DFT results

crystal  case  functional  remark  Ea,app (from the gas-phase reactant) [eV]
SiO* → O* + Si* on Si-terminated tetragonal MoSi2(112)  -  optB88-vdW//rev-vdW-DF2  the same calculation in rev-vdW-DF2 missed its lab check  -1.56
reaction Ru(PhEt)(chd)* → Ru(cyclo[C(CHCH3)CHCHCHCHCH])(chd)* + H* on Ru(0001) precovered with 7.5 O per nm²  1.59 nm² cell, PhEt: ethylbenzene, chd: 1,3-cyclohexadiene  rev-vdW-DF2  this method missed its lab check on clean surfaces' barriers; any barrier to entering the layer is left out  -1.17
the reaction O2* → 2 O* on Rh(111) precovered with 6.0 Cl per nm²  1.01 nm² cell  optB88-vdW//rev-vdW-DF2  the same calculation in rev-vdW-DF2 missed its lab check on clean surfaces' barriers; any barrier to entering the layer is left out  -1.08
loss of one I atom from adsorbed SiI3CH2CHCH2 to the surface, forming SiI2CH2CHCH2* and I*, on Si-terminated CoSi2(111)  -  RPBE//rev-vdW-DF2  -  1.28
the reaction SiF3N(CH3)2* → SiF2N(CH3)2* + F* on Si-terminated NbSi2(10-12)  -  RPBE//rev-vdW-DF2  the saddle has no imaginary mode on a rigid slab; the surface itself rearranges; DFT didn't follow the whole path  1.18
decomposition of surface-bound SiH4 to surface-bound SiH3 and H on Mo(110) with 10.7 coadsorbed F atoms per nm²  cell cross-section 1.12 nm^2  optB88-vdW//rev-vdW-DF2  the same calculation in rev-vdW-DF2 missed its lab check on clean surfaces' barriers; the layer has a lower arrangement that the search missed; the layer rearranges into a higher form than its reference, and a lower one may exist; the top lies below the separated reactants or products  -1.22
TiF4* dissociation to TiF3* + F* over Ti-precovered (17.6 nm⁻²), Si-terminated C54-TiSi2(111)  cell cross-section 1.36 nm^2  RPBE//rev-vdW-DF2  the saddle has no imaginary mode on a rigid slab  -3.26
reaction Al(CH2CHCH2)(N(CH3)2)2* → Al(CH2CHCH2)(N(CH3)2)* + N(CH3)2* on Al/Co-terminated CoAl(110)  -  RPBE//rev-vdW-DF2  -  -0.68
reaction Ir(EtCp)(cod)* → Ir(cyclo[C(CHCH3)CHCHCHCH])(cod)* + H* on Ir(111) precovered with 1.2 (EtCp) per nm²  1.61 nm² cell, cod: 1,5-cyclooctadiene  optB88-vdW//rev-vdW-DF2  the same calculation in rev-vdW-DF2 missed its lab check on clean surfaces' barriers; the barrier may be too high, as the path starts above the reactants' lowest state; any barrier to entering the layer is left out  -0.49
the reaction SiH3OCH(CH2N(CH3)2)(CH3)* → SiH2OCH(CH2N(CH3)2)(CH3)* + H* on Si-terminated NiSi2(111)  -  RPBE//rev-vdW-DF2  it probably has a faster way to split  1.38
the reaction CoCp2* → Co(cyclo[CCHCHCHCH])(Cp)* + H* on Co/Si-terminated CoSi(100)  -  r2SCAN+rVV10//rev-vdW-DF2  the same calculation in rev-vdW-DF2 missed its lab check; the slab's lower magnetic state isn't used  -1.26
iodine transfer from adsorbed SiI3N(C(CH3)(NCH3))(CH3) to the Ni-terminated δ-Ni2Si(100) surface (b < a < c cell) leaving adsorbed SiI2N(C(CH3)(NCH3))(CH3)  -  r2SCAN+rVV10//rev-vdW-DF2  the same calculation in rev-vdW-DF2 missed its lab check  -2.00